| Formula | Space group | Case | Method | Remark | Result | expt. |
|---|---|---|---|---|---|---|
| niobium monosulfide | P3̄m1, #164 | neutral S vacancy (V(S)), 36-atom supercell, Nb-rich conditions | PET-OMat-S (machine-learned potential) | - | E_f 0.8 eV | - |
| BiSbSeTe2 | - | sheet | PBE | - | effective mass of electrons 0.10 m_0 | - |
| BiVP2Br2 | Pm | sheet, 1 layer | PBE+D3(BJ) | doubtful | mean density of states in a window of roughly ±0.2 eV centred on E_F 0.332 states/eV per atom; spin polarisation of the electronic states near the Fermi level 63.22 % | - |
| YScN2 | P4/mmm | (110) surface, 7.1 Å film | PBE | - | theoretical energy band gap 0.2 eV | - |
| HfTa2Si6 | C222 | neutral Si vacancy (10-fold site), 36-atom cell | PBEsol | - | mean density of states in a window of roughly ±0.4 eV centred on E_F 0.315 states/eV per atom | - |
| NbSiC₂ | P3m1, #156 | - | optB88-vdW | - | theoretical energy band gap 0.0 eV | - |
| alpha-quartz silicon dioxide (101̄0) | - | 5.7 Å thick layer | MACE-MPA-0+D3(BJ) (machine-learned potential) | - | surface energy γ 2.0 J/m² | surface energy 1.03 J/m² (quartz, single crystal, (10-10) face, fracture surface energy) |
| WTaS₄ | Cm, #8 | - | PBE+D3(BJ) | - | average interlayer spacing 5.912 angstrom | - |
| MnMg₆LiO₈ | P4/mmm, #123 | - | PBEsol | - | mean density of states in a window of roughly ±0.4 eV centred on E_F 0.045 states/eV per atom; spin polarisation of the electronic states near the Fermi level 42.12 %; largest atomic spin magnetic moment 3.143 μ_B | - |
| NiTiSi₂ | - | slab model of the (001) surface, slab thickness of about 10 Å, indexed in the ordered cell, Ti atoms nearest the surface replaced with Ta | PW91 | - | E_vac − E_F 4.1 eV | - |
| GaAl | R-3m | (10-10) surface, 6.7 Å film | PBEsol | - | surface energy γ 0.8 J/m² | - |
| Ge₅Si (112̄0) | P3m1, #156 | H-terminated 8.1 Å slab | HSE06@PBE | - | electron affinity 3.2 eV | - |
| GeSi₅N₈ | I4̄, #82 | neutral N vacancy (V(N)) (next to 1 Ge and 2 Si), 28-atom supercell | AM05 | - | net μ_spin per cell 1 μ_B; largest atomic spin magnetic moment 0.303 μ_B | - |
| SnGeSeTe | R3m, #160 | substitutional Sb on the Te site (Sb(Te)), 1-in-7 replacement | PBEsol | - | substitutional energy 0.8 eV | - |
| MoHfW₂S₄Se₄ | Pm, #6 | - | optB86b-vdW | doubtful: it includes the strain energy of another functional's geometry | E_f -0.9 eV per atom | - |
| ZrHfN₂ | P6̄m2, #187 | neutral Zr-on-Hf antisite (Zr(Hf)), 36-atom supercell | PBE | - | average outward movement of the atoms coordinating the defect site 0.020 angstrom; largest displacement magnitude among host-lattice atoms 0.021 angstrom | - |
| zinc silicon nitride | R3m, #160 | substitutional C on the N site (C(N)) (next to 1 Si), -1.2% biaxial strain in the (0001) plane (indexed on the ordered cell), 1 in 14 | PBEsol | - | net μ_spin per cell 0.908 μ_B; largest atomic spin magnetic moment 0.181 μ_B | - |
| ZrTiGeSi3 | C2 | (100) surface, 8.7 Å film | PBE | - | E_vac − E_F 3.8 eV | - |
| Ga3Al3AsP5 | Cm | - | revPBE+D3(BJ) | - | harmonic average of the effective mass of holes over crystal directions 0.269 m_0 | - |
| Hf3SSe3Te2 | Cm | - | LDA | doubtful: it includes the strain energy of another functional's geometry | E_f -1.2 eV per atom | - |
| ZnCdTe₂ (112̄0) | R3m, #160 | 6.8 Å thick layer | PBE | - | electron affinity 3.7 eV | - |
| rock-salt ZrN | Fm-3m | (001) surface, 4.6 Å film | PBE | - | mean nearest-neighbor separation 2.242 angstrom; extent of the slab's atomic coordinates along the surface normal 2.351 angstrom; shortest interatomic distance d_min 2.242 angstrom | - |
| Hf₂P₂S (101̄1) | P3̄m1, #164 | 6.2 Å thick layer | HSE06@PBE | - | theoretical minimum direct band gap 1.239 eV | - |
| Al₂GaInO₆ (101̄0) | P3̄m1, #164 | 5.5 Å thick layer | PBEsol | - | VBM depth below vacuum 6.3 eV | - |